Computed values

Phosphorus incorporated on the nitrogen sublattice (P_N) (site 3 of 4) in trigonal NbW4CN4 (P3m1, no. 156) (doped with 8.33% phosphorus) was studied in DFT-PBEsol, where its density of states within about 0.4 eV of the Fermi level equals 0.394 states/eV per atom.

Within HSEsol, neutral oxygen in an interstitial position (O_i) in hexagonal SrPd6Si4 (P-6m2, no. 187) (simulation box of 33 atoms) is found to have a density of states within about 0.4 eV of the Fermi level of 0.285 states/eV per atom.

Within DFT-PBEsol, tetragonal RuRh8 (I4/mmm, no. 139) is found to have a density of states within about 0.4 eV of the Fermi level of 1.196 states/eV per atom.

trigonal AlNbCN (P3m1, no. 156) was studied in r2SCAN+rVV10, where its density of states within about 0.4 eV of the Fermi level equals 0.157 states/eV per atom.

Within DFT-PBEsol, a neutral W vacancy in ScWF6 (Fm-3m) (32-atom cell) is found to have a density of states within about 0.4 eV of the Fermi level of 0.736 states/eV per atom.

Be substituting for Cu (5-fold site) in alpha-Cu3V2O8 (P-1) (1 in 6) was studied in DFT-PBEsol (remark: doubtful: the moment doesn't fit the electron count, so bands are partly filled on this k-mesh), where its density of states within about 0.4 eV of the Fermi level equals 0.282 states/eV per atom, its spin polarisation near the Fermi level equals -34.04 %, its net spin moment of the cell equals 2.67 μB and its largest spin moment on one atom equals 0.530 μB.

Within WC, tetragonal CrPt6In (P4/mmm, no. 123) is found to have a density of states within about 0.4 eV of the Fermi level of 0.929 states/eV per atom, a spin polarisation near the Fermi level of 42.95 % and a largest spin moment on one atom of 2.729 μB.

Within DFT-HSE06, orthorhombic InRuCo2C (Cmmm, no. 65) is found to have a density of states within about 0.4 eV of the Fermi level of 0.263 states/eV per atom, a spin polarisation near the Fermi level of 7.05 % and a largest spin moment on one atom of 1.596 μB.

A neutral copper-on-yttrium antisite (Cu_Y) in trigonal Y3NiCu2Al3 (P31m, no. 157) (simulation box of 27 atoms) was studied in DFT-HSE06, where its density of states within about 0.4 eV of the Fermi level equals 0.543 states/eV per atom.

HfZrC2 (P-3m1) was studied in r2SCAN-L, where its density of states within about 0.4 eV of the Fermi level equals 0.144 states/eV per atom.

Within DFT-r2SCAN, orthorhombic ZrNbSi4 (F222, no. 22) is found to have a density of states within about 0.4 eV of the Fermi level of 0.239 states/eV per atom.

Gallium incorporated on the silicon sublattice (Ga_Si) (site 3 of 8) in monoclinic Si8CGe7 (Pm, no. 6) (on 1 of 16 sublattice sites) was studied in DFT-r2SCAN, where its density of states within about 0.4 eV of the Fermi level equals 0.129 states/eV per atom.